{"compound": "amorphous indium gallium zinc oxide with an atomic ratio of In:Ga:Zn = 1:4:1", "system": "In atom (neighbours O at 2.06, 2.12 and 2.28 Å; nearest metal Ga at 2.80 Å; 1.72 Å from the defect) at an O vacancy with one H 3.0 Å away (charge 0; as a hydroxyl; the missing O was bonded to 1 In and 2 Ga; the metals nearest to the vacant site are Ga at 1.4 Å, In at 1.7 Å, Ga at 1.7 Å, Ga at 3.3 Å and Ga at 3.4 Å)", "method": "HSE06 on r²SCAN geometries", "remark": "a learned potential made the glass; it may ionize in a larger cell", "local s spin magnetization inside the PAW sphere [electrons]": 0.138, "p component of the local spin magnetization in the PAW sphere [electrons]": 0.038, "d contribution to the atomic spin moment inside the PAW sphere [electrons]": 0.001}
{"compound": "amorphous Ga-Zn oxide (Ga:Zn = 2:1)", "system": "Ga atom (neighbours O at 1.82, 1.84, 1.88 and 1.89 Å; nearest metal Ga at 2.94 Å; 4.28 Å from the defect) at an O vacancy holding one H (charge 0; as H on metal; the missing O was bonded to 2 Ga and 1 Zn; nearest metals Ga at 1.8 Å, Ga at 2.0 Å, Zn at 2.4 Å, Ga at 3.6 Å and Ga at 3.6 Å)", "method": "HSE06 on r²SCAN geometries", "remark": "a learned potential made the glass; it may ionize in a larger cell; this form is never the stable one in HSE06", "local s spin magnetization inside the PAW sphere [electrons]": 0.004, "p component of the local spin magnetization in the PAW sphere [electrons]": 0.004, "d contribution to the atomic spin moment inside the PAW sphere [electrons]": 0.001}
{"compound": "a-InGaZnO4 at a low density of 5.53 g/cm³", "system": "O atom (neighbours Ga at 1.85 Å (which has 5 O), In at 2.10 Å (4 O), In at 2.11 Å (5 O); 2.75 Å from the defect) at an O vacancy holding one H (charge 0; as H on metal; the missing O was bonded to 2 In and 1 Ga; nearest metals In at 1.7 Å, In at 2.1 Å, Ga at 2.9 Å, Zn at 3.0 Å and Ga at 3.1 Å)", "method": "HSE06 on r²SCAN geometries", "remark": "a learned potential made the glass; it may ionize in a larger cell; this form is never the stable one in HSE06", "local s spin magnetization inside the PAW sphere [electrons]": 0.006, "p component of the local spin magnetization in the PAW sphere [electrons]": 0.054}
{"compound": "amorphous In-Zn oxide (In:Zn = 5:1)", "system": "H atom (neighbours In at 1.89 Å (which has 5 O), In at 1.92 Å (5 O); nearest O at 2.37 and 2.51 Å) at an O vacancy with one H 3.6 Å away (charge 0; as H on metal; the missing O was bonded to 4 In; the metals nearest to the vacant site are In at 2.0 Å, In at 2.2 Å, In at 2.4 Å, In at 2.5 Å and In at 3.5 Å)", "method": "LAK on r²SCAN geometries", "remark": "a learned potential made the glass; it may ionize in a larger cell; this form is never the stable one in HSE06", "local s spin magnetization inside the PAW sphere [electrons]": 0.004}
{"compound": "amorphous indium gallium zinc oxide with an atomic ratio of In:Ga:Zn = 5:1:6", "system": "O atom (neighbours Zn at 1.88 Å (which has 3 O), Zn at 2.01 Å (4 O), Zn at 2.02 Å (4 O), Zn at 2.10 Å (4 O); 2.3 Å from the defect) at an O vacancy with one H 4.0 Å away (charge 0; as H on metal; the missing O was bonded to 4 Zn; the metals nearest to the vacant site are Zn at 1.7 Å, Zn at 1.9 Å, Zn at 2.0 Å, In at 2.5 Å and Zn at 3.2 Å)", "method": "r²SCAN", "remark": "a learned potential made the glass; it may ionize in a larger cell; this form is never the stable one in HSE06", "local s spin magnetization inside the PAW sphere [electrons]": 0.003, "p component of the local spin magnetization in the PAW sphere [electrons]": 0.060}
{"compound": "a-Ga-Zn-O (cation ratio Ga:Zn = 1:1)", "system": "H atom (neighbours Ga at 1.63 Å (which has 3 O), Ga at 2.03 Å (3 O); nearest O at 2.85 and 2.93 Å) at an O vacancy holding one H (charge 0; as H on metal; the missing O was bonded to 3 Ga; nearest metals Ga at 1.9 Å, Ga at 2.0 Å, Ga at 2.4 Å, Zn at 2.9 Å and Zn at 3.4 Å)", "method": "r²SCAN", "remark": "a learned potential made the glass; it may ionize in a larger cell; this form is never the stable one in HSE06", "local s spin magnetization inside the PAW sphere [electrons]": -0.007}
{"compound": "a-In-Ga-O (cation ratio In:Ga = 1:2)", "system": "In atom (neighbours O at 2.05, 2.11, 2.13, 2.25 and 2.26 Å; nearest metal Ga at 3.01 Å; 5.11 Å from the defect) at an O vacancy with one H 3.7 Å away (charge 0; as H on metal; the missing O was bonded to 3 Ga; the metals nearest to the vacant site are Ga at 1.8 Å, Ga at 1.9 Å, In at 2.7 Å, Ga at 2.9 Å and Ga at 3.8 Å)", "method": "r²SCAN", "remark": "a learned potential made the glass; this form is never the stable one in HSE06", "local s spin magnetization inside the PAW sphere [electrons]": 0.003, "p component of the local spin magnetization in the PAW sphere [electrons]": 0.001, "d contribution to the atomic spin moment inside the PAW sphere [electrons]": 0.000}
{"compound": "amorphous indium gallium zinc oxide with an atomic ratio of In:Ga:Zn = 2:3:1", "system": "O atom (neighbours Ga at 1.86 Å (which has 3 O), Ga at 1.90 Å (4 O), In at 2.48 Å (5 O); 3.23 Å from the defect) at an O vacancy holding one H (charge 0; as H on metal; the missing O was bonded to 1 In, 2 Ga and 1 Zn; nearest metals Ga at 1.9 Å, Zn at 2.1 Å, Ga at 2.5 Å, In at 2.7 Å and Ga at 3.3 Å)", "method": "LAK on r²SCAN geometries", "remark": "a learned potential made the glass; it may ionize in a larger cell; this form is never the stable one in HSE06", "local s spin magnetization inside the PAW sphere [electrons]": 0.011, "p component of the local spin magnetization in the PAW sphere [electrons]": 0.070}